One impact of a neutral 50 eV Ar atom on rearranged form of amorphous SiO2 with F (incident along the normal, aimed at a point 0.1 Å from the highest Si atom, on a line that passes 0.89 Å from F 0.8 Å above the top and 0.10 Å from Si 0.4 Å below the top, slab at 0 K, at the moment of the greatest force on the projectile) was studied in RPBE on r2SCAN geometries (remark: not checked against measurements; one trajectory, not a mean; a learned potential made the glass), where its potential energy (relative to the slab at rest and the projectile far away) equals 16.12 eV.

Within RPBE on r2SCAN geometries, one impact of a neutral 25 eV Cl atom on fluorinated monoclinic HfO2(-111), with 18.3 F per nm² (incident along the normal, on a line that passes 1.14 Å from F 1.0 Å above the top and 1.30 Å from Hf 0.5 Å below the top, slab at 0 K, at the moment of the greatest force on the projectile) (remark: not checked against measurements; one trajectory, not a mean) is found to have a potential energy (relative to the slab at rest and the projectile far away) of 13.73 eV.